DFT results

| compound | case | functional | remark | result |
|---|---|---|---|---|
| initially clean (0001) facet of α-phase Al2O3 with HCl adsorbed to a surface density of 7.3 × 10¹⁴ molecules/cm² | 1.37 nm² cell | r²SCAN+rVV10 | a rebuilt layer, which a real surface needn't reach | highest occupied level of the slab's upper half (relative to vacuum) -8.31 eV; lowest unoccupied level of the slab's upper half (relative to vacuum) -2.61 eV |
| CCHCHCHCCHCH2CO adsorbed on Rh(211) | - | optB88-vdW//rev-vdW-DF2 | the same calculation in rev-vdW-DF2 missed its lab check | formation energy (against CH4(g), H2O(g) and H2(g)) 7.05 eV |
| the reaction Al(CH3CH(CH2)CH3)(Me-amd)* → Al(Me-amd)* + CH3CH(CH2)CH3* on Al/Co-terminated CoAl(110) | Me-amd: N,N'-dimethylacetamidinate | harmonic transition-state theory on r²SCAN+rVV10//rev-vdW-DF2 | the same calculation in rev-vdW-DF2 missed its lab check on barriers; the slab's lower magnetic state isn't used | log10 of the forward rate constant in s⁻¹ (200 °C) 12.8; log10 of the forward rate constant in s⁻¹ (300 °C) 13.0; log10 of the forward rate constant in s⁻¹ (400 °C) 13.1; log10 of the backward rate constant in s⁻¹ (300 °C, per site at unit coverages) 8.2 |
| interstitial H near the interface of SiO2 on Si(001) under 1.5% biaxial compression | 8.3 Å into the Si from interface 1, bonded to 2 Si at charge +1, bonded to 1 Si at charge -1, Fermi level at the VBM of Si, against H2 molecules | DFT (r2SCAN) | one site in one model; not checked against measurements | formation energy (charge +1) 1.20 eV; formation energy (charge 0) 1.69 eV; formation energy (charge -1) 2.09 eV |
| gas-phase dissociative electron attachment e⁻ + ZnCl(OtBu) → Zn(OtBu) + Cl⁻ | - | B2GP-PLYP-D3(BJ)//ωB97X-D3(BJ) | not checked against measurements | thermochemical threshold energy at 0 K 0.93 eV |
| zincblende indium(III) arsenide | Ni on the In site | r²SCAN+rVV10 with HSE06 band edges | spin-orbit coupling matters here, and is left out; less sure for a partly filled d or f shell; a charge may not be stable; this method missed its lab check | transition level above valence band (0/-1) 0.38 eV; transition level below conduction band (0/-1) 0.05 eV |
| NH2/H-terminated GaN(10-10), with one NH2 per surface Ga and one H per surface N | reaction N-H* + HfCl4 → N-HfCl3* + HCl (first ligand exchange), 0.99 nm² cell | r²SCAN+rVV10 | not checked against measurements | adsorption energy before reaction (negative if bound) -2.46 eV; reaction energy (from the separated reactants to the separated products) -0.27 eV; reaction energy (from the separated reactants to the separated products, at the best site found) -0.68 eV; reaction energy (from the separated reactants to the adsorbed products, before desorption) -1.99 eV; desorption energy of the gaseous product 1.72 eV |
| gas-phase dissociative electron attachment e⁻ + SnHMe → SnMe + H⁻ | - | ωB97M-V//ωB97X-D3(BJ) | not checked against measurements | thermochemical threshold energy at 0 K 1.83 eV |
| InGaZnO4 in a low-density amorphous state at 5.24 g/cm³ | O atom (of a hydroxyl; neighbours Ga at 1.89 Å (which has 4 O), Zn at 2.02 Å (4 O); H at 0.973 Å; 0.97 Å from the defect) at interstitial H (charge +1; as a hydroxyl; nearest metals Ga at 2.4 Å, Zn at 2.5 Å, Ga at 2.7 Å, Ga at 3.4 Å and Zn at 3.5 Å), 1 eV broadening, energy scale calibrated to ZnO's measured peak | r²SCAN with half a core hole | such values missed their lab check; a learned potential made the glass | onset of the O K-edge absorption (where the cross-section reaches 0.25 Mb) 534.09 eV; centroid of the O K-edge absorption (over 528 to 548 eV) 540.14 eV; peak energy of the O K-edge absorption (1st of 2 peaks) 539.6 eV; peak energy of the O K-edge absorption (2nd of 2 peaks) 545.6 eV |
| amorphous HfO2 with 6.7 OH per nm² | reaction [C6H6N]* + Hf(MeCp)2Me2 → Me* + [C6H6N]Hf(MeCp)2Me (Hf(MeCp)2Me2 = dimethylbis(methylcyclopentadienyl)hafnium) at a full inhibitor layer of aniline (bound by aniline + OH* → C6H6N* + H2O; 4.2 per nm²), 1.19 nm² cell | optB88-vdW//r²SCAN+rVV10 | not checked against measurements; one patch of a glass that a learned potential made | reaction energy (from the separated reactants to the adsorbed products) -0.96 eV; reaction energy (from the separated reactants to the separated products) 0.52 eV |
| V_O + H near the interface of a-SiO2 on a-InGaZnO4 (model 2) | 3.4 Å into the amorphous InGaZnO4 from interface 2 | hybrid DFT (HSE06) | one site in one model; the passivant doesn't stay bonded at the defect | net spin moment (charge state +1) 0.00 μB; length of the H atom's shortest bond, to O (charge state +1) 0.967 Å; intrinsic atomic orbital (IAO) charge of the H atom (charge state +1) 0.39 e |
| a-Si3N4 slab terminated by NH2 (4.3 nm⁻²) and NH (4.3 nm⁻²) | reaction N-H* + CoCp(CO)2 → N-Co(CO)2* + CpH (CoCp(CO)2 = dicarbonyl(cyclopentadienyl)cobalt), 1.16 nm² cell, gas at 10 Pa | transition-state theory on HSE06-D3(BJ)//r²SCAN+rVV10 | r2SCAN+rVV10 missed its lab check on sticking probabilities; its edge-sharing tetrahedra may be unusually reactive; one patch of a glass that a learned potential made; the slab has a lower form; with estimated vibrations | log10 of the net rate per site in s⁻¹, ignoring competing reactions (150 °C) -13.2; log10 of the net rate per site in s⁻¹, ignoring competing reactions (250 °C) -11.1; log10 of the net rate per site in s⁻¹, ignoring competing reactions (350 °C) -9.7; log10 of the net rate per site in s⁻¹, ignoring competing reactions (450 °C) -8.7 |